Simulation summary

formula & symmetry & case & method & remark & result & experiment \\
\hline
hexagonal WSi$_2$ & #180 & Gd replacing W (GdW), 1 in every 9 substituted & PBEsol & - & substitution energy 1.18 eV & - \\
ordered Mg$_{0.4}$Cd$_{0.4}$Hg$_{0.2}$Te & #5 & neutral Hg on the Cd site (HgCd), 30-atom simulation cell & r²SCAN & - & calculated largest spacing between adjacent energy levels near the Fermi level 1.385 eV; calculated energy separation between the highest filled and lowest empty states 1.385 eV & - \\
half-Heusler CoNbGe & - & neutral interstitial Co (Co$_{i}$), 48-atom simulation cell, with respect to the elemental phases & AM05 & doubtful: it includes the strain energy of another functional's geometry & defect formation energy 1.28 eV & - \\
(11$\bar{2}$0) LaSrAsS surface & #160 & t$_{film}$ = 6.5 Å & HSE06 & - & calculated band gap E$_g$ 0.98 eV & - \\
Hf2W10Mo9C21 & P-62m & far pair & PET-MAD-S 1.6 (machine-learned potential) & - & E$_{int}$ of the pair (< 0 for attraction) 0.061 eV & - \\
ordered Hf$_{0.5}$Zr$_{0.5}$V$_2$ & #216 & W replacing Hf (W$_{Hf}$), 1 in every 4 substituted & HSE03 & - & average DOS within approximately ±0.4 eV of the Fermi level 1.507 states/eV per atom & - \\
w-BN & - & Ga replacing B (GaB), 1 in every 36 substituted & GFN1-xTB (tight binding) & - & calculated largest spacing between adjacent energy levels near the Fermi level 8.899 eV; calculated energy separation between the highest filled and lowest empty states 8.899 eV & undoped BN (hexagonal, P63/mmc): band gap 5.95 eV (single crystal, direct) \\
Pb8Te & - & (001) film, about 10 Å thick & PBEsol & - & work function 3.86 eV & - \\
Li3BaNb4O12 & Im-3 & neutral Li vacancy, 40-atom cell, from the pure elements & PBEsol & - & defect formation energy 2.19 eV & - \\
Ag$_3$Au$_2$Y$_3$ & #189 & - & PET-OMat-S (machine-learned potential) & - & ΔH$_f$ -0.58 eV per atom & - \\
ordered InP$_{0.5}$Sb$_{0.5}$ & #6 & neutral vacancy on the In sublattice (VIn) (site 5 of 6), 24-atom simulation cell, with respect to the elemental phases & r²SCAN & - & defect formation energy 3.22 eV & - \\
(001) tetragonal ReCsO$_4$ surface & #141 & t$_{film}$ = 11.0 Å & r²SCAN & - & VBM depth below vacuum 7.72 eV & - \\
A15 IrNb$_3$ & - & Li replacing Nb (LiNb), 1 in every 24 substituted & PBEsol & - & average DOS within approximately ±0.4 eV of the Fermi level 0.733 states/eV per atom & - \\
rock-salt GaN & #225 & Fe replacing Ga (FeGa), 1 in every 27 substituted & PBEsol & - & a-axis lattice constant 4.215 angstrom; average nearest-neighbor distance at the 6-coordinate dopant site 2.045 angstrom; relative change in volume per atom -0.288 % & - \\
LaOBr & - & (101) slab, ~14 Å thick, outermost La replaced by Sb & r²SCAN & - & electron affinity (EA) 3.08 eV & - \\
(100) ordered Mg$_{0.6}$Hg$_{0.4}$Se surface & #119 & t$_{film}$ = 8.5 Å & BLYP+D3(BJ) & - & VBM depth below vacuum 5.39 eV & - \\